Simulation summary

(10-14) facet of NiCl2, ligand transfer Cl* + CH3COOH → CH3COO* + HCl, which hands CH3COO to a top Ni atom (originally bonded to 5 Cl), surface area of 1.44 nm² per cell
functional: r²SCAN+rVV10
new O–Ni bond length in the product: 2.03 angstrom